{"formula": "rutile TiO2", "sg": "P42/mnm, #136", "case": "Mg–H complex (Mg_Ti–H_i), charge 0, spin 1/2, about C1 symmetry, nucleus: O with 3 Ti at 1.93 to 1.98 Å, 2.69 Å from the atom with the most spin", "xc": "DD-PBE0 on HSE06 geometries", "remark": "this charge is never the stable one", "isotropic hyperfine parameter a for ¹⁷O [MHz]": -3.75, "uniaxial hyperfine constant b of the oxygen-17 nucleus (A∥ = a + 2b) [MHz]": -5.00, "¹⁷O NQCC [MHz]": 1.43, "∫(ρ↑ − ρ↓) dV over the atom's Voronoi cell [electrons]": 0.028}
{"formula": "wurtzite GaN", "sg": "P63mc, #186", "case": "Be–P complex (Be_Ga–P_N), charge -1, atom: Ga with 3 N at 1.94 to 1.95 Å and 1 P at 2.20 Å, 2.2 Å from the defect", "xc": "HSE06 ΔSCF on r2SCAN geometries", "remark": "such values missed their lab check, which had only other elements", "Ga 2p core-level binding energy shift from the defect-free crystal [eV]": -0.64}